Within r2SCAN, V5Cr4Ru (P4/mmm) (non-spin-polarized) is found to have a density ρ of 7.56 g cm⁻³, a crystal binding energy relative to isolated atoms of 4.44 eV/atom and a DOS at the Fermi level of 0.636 per eV per atom. Within r2SCAN, Nb5H4 (Cccm) is found to have a decomposition energy per H2 released of 1.12 eV per molecule and a weight fraction released as H2 in the first step of 0.10 %. ordered ZnTe0.25Se0.75 (R3m) was studied in HSEsol, where its calculated smallest direct gap equals 1.40 eV, its calculated band gap in the presence of spin-orbit coupling equals 1.10 eV, its density ρ equals 5.48 g cm⁻³ and its energy relative to competing phases equals 22 meV atom⁻¹. ordered CdTe0.5Se0.5 (P-4m2) was studied in r2SCAN+rVV10, where its K_0 equals 48 GPa.